the gas-phase reaction BiMe2Et → BiMe2 + Et; ωB97M-V//PBE0-D3(BJ) (remark: not checked against measurements); bond dissociation enthalpy at 298 K: 197.1 kJ/mol; Gibbs energy of reaction at 298 K and 1 bar: 144 kJ/mol; Gibbs energy of reaction at 500 K and 1 bar: 108 kJ/mol; Gibbs energy of reaction at 700 K and 1 bar: 72 kJ/mol
gas-phase reaction Ga(thd)3 → Ga(thd)2 + thd, thd: 2,2,6,6-tetramethyl-3,5-heptanedionato; r²SCAN-D4//PBE0-D3(BJ) (remark: not checked against measurements); bond dissociation enthalpy at 298 K: 407.7 kJ/mol
bare W(110) surface, reaction C6H13S* + H2O → HexSH + OH* at a full inhibitor layer of hexanethiol (bound by HexSH → C6H13S* + ½ H2; 6.1 per nm²), 1.48 nm² cell; r²SCAN+rVV10 (remark: this method missed its lab check on layers' densities and losses; the reference surface relaxed to a lower form); reaction energy (from the separated reactants to the adsorbed products): 0.44 eV; reaction energy (from the separated reactants to the separated products): 2.29 eV; desorption energy of the gaseous product: 1.85 eV
β-Si3N4 (P63/m), Ge on Si's site next to a vacancy of N, charge -1, on the N site with 3 Si at 1.73 to 1.74 Å, atom: N with 2 Si at 1.69 to 1.70 Å and 1 Ge at 1.89 Å, 1.9 Å from the defect; r²SCAN ΔSCF (remark: such values missed their lab check); core-level N 1s binding-energy shift (relative to the same site in the perfect crystal): -1.09 eV; core-level N 1s binding-energy shift (relative to the mean over N's sites in the perfect crystal): -1.39 eV; initial-state part of the N 1s shift (relative to the same site in the perfect crystal): -0.75 eV; final-state (screening) part of the N 1s shift (relative to the same site in the perfect crystal): -0.34 eV
amorphous In-Ga-Zn oxide (In:Ga:Zn = 1:3:2), H atom (neighbours Zn at 1.65 Å (which has 3 O), Zn at 1.82 Å (4 O), In at 2.43 Å (5 O); nearest O at 2.50 and 2.65 Å) at an O vacancy holding one H (charge 0; as H on metal; the missing O was bonded to 1 In, 1 Ga and 1 Zn; nearest metals Zn at 1.8 Å, Ga at 1.8 Å, In at 2.5 Å, Ga at 3.1 Å and Zn at 3.2 Å); HSE06 on r²SCAN geometries (remark: a learned potential made the glass; this form is never the stable one in HSE06); net s spin on the atom (in its PAW sphere): 0.026 electrons
polar orthorhombic (Pca21) HfO2 with Ce on 12.5% of the cation sites, with the dopants filling adjacent cation planes in turn, normal to the polar phase's b axis, stress-free, Hf28Ce4O64 cell; r²SCAN+rVV10; mean static permittivity (at fixed strain): 24.1; static permittivity along the long axis a (at fixed strain): 20.7; static permittivity along b (at fixed strain): 25.2; static permittivity along the polar axis c (at fixed strain): 26.4
reaction Ru(cymene)(tmm)* → Ru(CH2C(CH)CH2)(cymene)* + H* on Ru(0001) precovered with 10.1 H per nm², 1.59 nm² cell, cymene: p-cymene, tmm: trimethylenemethane; harmonic transition-state theory on r²SCAN+rVV10//rev-vdW-DF2 (remark: the same calculation in rev-vdW-DF2 missed its lab check on clean surfaces' barriers; the search may have missed a lower arrangement of the layer; any barrier to entering the layer is left out; may be too fast, as any rise to the separated fragments isn't counted); log10 of the reaction probability per collision from the gas (300 °C, if the layer doesn't block it): 0.0
dissociation of gas-phase NbCl₄(NCO)⁺ into NbCl₃(NCO)⁺ and Cl; ωB97M-V//ωB97X-D3(BJ) (remark: not checked against measurements); dissociation energy at 0 K: 0.47 eV
amorphous TiO₂ surface bearing 4.1 OH groups per nm², reaction Ru(tmm)(CO)3 → Ru(tmm)(CO)2* + CO (Ru(tmm)(CO)3 = tricarbonyl(trimethylenemethane)ruthenium) at a full inhibitor layer of aniline (bound by aniline + OH* → C6H6N* + H2O; 2.7 per nm²), less one molecule per cell,, 1.46 nm² cell, gas at 10 Pa; transition-state theory on rev-vdW-DF2//r²SCAN+rVV10 (remark: not checked against measurements; an unconfirmed saddle; one patch of a glass that a learned potential made; with estimated vibrations); log10 of the rate constant of the reaction from the adsorbed state in s⁻¹ (250 °C): -2.6
[RuBr(H₂O)₅]²⁺ complex in water, octahedral, doublet; B3LYP-D4/C-PCM with no outer waters; highest harmonic wavenumber: 3782 cm-1
amorphous indium zinc oxide with an atomic In:Zn ratio of 2:1, O atom (bonded to 2 In and 1 Zn; 3.21 Å from the defect) at an O vacancy holding one H (charge +1; as H on metal; the missing O was bonded to 3 In and 1 Zn; nearest metals Zn at 1.8 Å, In at 2.1 Å, In at 2.3 Å, In at 2.6 Å and In at 3.4 Å); LAK on r²SCAN geometries (remark: such values missed their lab check; a learned potential made the glass); quadrupole coupling C_Q of ¹⁷O: 2.56 MHz
aqueous conversion of [Ge(OH)2(H2O)] (trigonal pyramidal, singlet) to [Ge(OH)2] (bent, singlet), balanced by liquid water; PBE0-D3(BJ)/SMD//B3LYP-D4 with no outer waters (remark: not checked against measurements); standard Gibbs energy change at 25 °C: 3.6 kJ/mol
an O vacancy in amorphous InGaZnO4 of low density (5.24 g/cm³); HSE (remark: a learned potential made the glass; not checked against measurements); standard deviation over samples of the long-range migration barrier from the deepest site (charge +2): 0.23 eV
the reaction Si(CH3)2(OC(CH3)(CHC(CH3)(O)))* → Si(CH3)(OC(CH3)(CHC(CH3)(O)))* + CH3* on Co(0001); rev-vdW-DF2 (remark: not checked against measurements); reaction energy (each species adsorbed separately): -0.27 eV
gas-phase electron-impact dissociative ionization BrNO + e⁻ → O⁺ + NBr + 2e⁻; ωB97M-V//ωB97X-D3(BJ) (remark: not checked against measurements); thermochemical threshold energy at 0 K: 19.22 eV
reaction Ir(CH2CHCHCH2)Cp(g) + 47/4 O2(g) → Ir(s) + 9 CO2(g) + 11/2 H2O(g); ωB97M(2) with measured sublimation enthalpies (remark: the same calculation in ωB97M-V missed its lab check); reaction enthalpy at 298 K: -51.62 eV
c-Si, substitutional N dopant (N_Si), charge 0, spin 1/2, about C3v symmetry, nucleus: Si with 4 Si at 2.35 Å, 3.73 Å from the atom with the most spin, mean of 3 alike; HSE (remark: the isotropic part lacks core polarization); principal ²⁹Si hyperfine value (smallest in size): -28.2 MHz; principal ²⁹Si hyperfine value (middle in size): -29.6 MHz; principal ²⁹Si hyperfine value (largest in size): -40.6 MHz
SiClCH3 adsorbed on Si-terminated ZrSi2(021) (axes c < a < b); optB88-vdW//rev-vdW-DF2 (remark: the same calculation in rev-vdW-DF2 missed its lab check); formation energy (against CH4(g), SiH4(g), HCl(g) and H2(g)): -1.50 eV
GaAs (F4̄3m, #216), under a constant hydrostatic tension of 2 GPa, in tension along [100], other stresses relaxed, stress and strain counted from the hydrostatic state; GGA-PBEsol; true tensile stress (at 30% tensile strain): 16.6 GPa; true tensile stress (at 32.5% tensile strain): 16.4 GPa; true tensile stress (at 35% tensile strain): 15.7 GPa
a free-standing (0001) film of 6 cation layers cut from wurtzite (P63mc) AlN, 2×2 cell, with 3 × (NH2⁻ added on the positive face and H⁺ added on the negative face) per 33 Å² cell; LDA on r²SCAN+rVV10 geometries (remark: not checked against measurements); surface energy (mean of both faces, relative to the crystal and free NH3 at 0 K): 0.44 J/m²; energy relative to the bulk wurtzite (P63mc) phase and free NH3 at 0 K: 76.7 meV per cation; energy change from the bare film (per pair of charges put on the faces, taking up NH3, negative if favorable): -4.532 eV
zincblende Ge₀.₅Si₀.₅, Ca-for-Si substitution (Ca_Si), in the growth that favours it most, with chemical potentials relative to the elements of -1.65 eV for Ca and 0 eV for Si; r²SCAN with HSE06 band edges (remark: not converged with the cell's size; not checked against measurements); formation energy with Fermi level at valence band top (charge +1): 3.66 eV; formation energy with Fermi level at valence band top (charge 0): 3.90 eV; formation energy with Fermi level at valence band top (charge -1): 4.45 eV; formation energy with Fermi level at valence band top (charge -2): 5.17 eV; formation energy with Fermi level in mid gap: 3.90 eV
Mg₂Cu (Fddd, #70), r2SCAN structure, axes a < b < c; r²SCAN + Boltzmann transport with a constant mean free path (remark: not checked against measurements); transverse orbital magnetoresistance Δρ/ρ (averaged over three axes, with field times mean free path at 100 T nm): 4.1 %; transverse orbital magnetoresistance Δρ/ρ (averaged over three axes, with field times mean free path at 1000 T nm): 87 %; longitudinal orbital magnetoresistance Δρ/ρ (averaged over three axes, with field times mean free path at 100 T nm): 1.9 %; longitudinal orbital magnetoresistance Δρ/ρ (averaged over three axes, with field times mean free path at 1000 T nm): 32 %
polar orthorhombic Hf₀.₅Zr₀.₅O₂ (space group 29) with cation-site Ca at 3.12% and compensating O vacancies on 1.56% of the O sublattice, (001) film at -2% biaxial strain, one quasi-random Zr16Hf15CaO63 cell, single domain, axis 1 the long one and 3 along the polarization as counted from fluorite; r²SCAN (remark: not checked against measurements; functionals disagree widely); piezoelectric constant e33: -0.58 C/m²
surface reaction MoF₅(ads) + SiH₃(ads) → MoF₄(ads) + SiH₃F(ads) on Si-terminated tetragonal MoSi₂(112); rev-vdW-DF2 (remark: this method puts whole depositions too far uphill); reaction energy (each species adsorbed separately): 0.16 eV
gas-phase electron-impact dissociative ionization HfF₂(NH₃) + e⁻ → F⁺ + HfF(NH₃) + 2e⁻; B2GP-PLYP-D3(BJ)//ωB97X-D3(BJ) (remark: not checked against measurements; the spin-orbit correction may lower a closed shell slightly too much); thermochemical threshold energy at 0 K: 24.08 eV
Mo(110), with half a layer of O in threefold hollows (2×1), N atom (bonded to 2 C, and to 2 Mo of the surface) of intact adsorbed pyridine, coverage 0.89 per nm²; r²SCAN+rVV10; bond length N-C: 1.35 Å; shortest bond length N-Mo (to the surface): 2.34 Å; longest bond length N-Mo (to the surface): 2.57 Å; height above the adsorbate-free surface's top heavy atom: 1.0 Å
Ga-doped anatase TiO₂ with 1 Ga on the Ti sublattice and 1 Li at interstitial sites per 16 f.u., lowest arrangement found, stress-free, space group C2, the ideal anatase cell's axes a ≤ b; r²SCAN+rVV10 (remark: this method missed its lab check); soft-mode frequency along a: 242 cm-1; soft-mode frequency along b: 242 cm-1; soft-mode frequency along c: 330 cm-1; soft-mode share of the ionic permittivity along a: 0.22; soft-mode share of the ionic permittivity along b: 0.22; soft-mode share of the ionic permittivity along c: 0.26
gaseous WCl5(NH2)⁺, doublet, cation of: amidopentachlorotungsten; ωB97X-D3(BJ); largest Cl-W-N angle: 180 degrees
CNH on Si-terminated TiSi(210) (b < c < a setting); rev-vdW-DF2 (remark: this method missed its lab check); formation energy (against CH4(g), NH3(g) and H2(g)): 1.71 eV
zinc- and titanium-codoped wurtzite AlN, with 8.33% and 8.33% of cation sites occupied, respectively, (0001) film at -2% biaxial strain, one quasi-random Al40Zn4Ti4N48 cell; GGA-PBEsol (remark: the same calculation in r2SCAN+rVV10 missed its lab check); electromechanical coupling kt²: 4.8 %
N on O's site in amorphous Ga-Zn oxide (Ga:Zn = 1:2), at an O site originally bonded to Zn at 1.90 Å, Zn at 1.92 Å, Zn at 1.95 Å, Zn at 2.04 Å; HISS (remark: a learned potential made the glass; not checked against measurements, and a related check on crystals missed; one site in one model); transition level below conduction band (+1/-1): 1.75 eV; transition level above valence band (+1/-1): 2.07 eV
the aqueous equilibrium [SiF3(OH)3]²⁻ + HF ⇌ [SiF4(OH)2]²⁻ + H2O; PBE0-D3(BJ)/SMD//B3LYP-D4 with 12 explicit outer waters (remark: not checked against measurements, and ωB97M-V/SMD's mean absolute error on binding constants is 1.8 log units); log10 of the equilibrium constant at 25 °C: 6.4